## gas-phase reaction WCl3(OiPr)3 → WCl2(OiPr)3 + Cl
PBE0-D3(BJ) results
interatomic distance from tungsten to the chlorine atom of the leaving ligand in the reactant: 2.390 Å
total Mayer-Wiberg bond order to the leaving ligand: 0.66
relaxed stretching force constant of the bond being broken: 145 N/m
QTAIM charge of the leaving ligand in the reactant: -0.59 e
non-ZPE-corrected dissociation energy to fragments in their unrelaxed geometries: 397 kJ/mol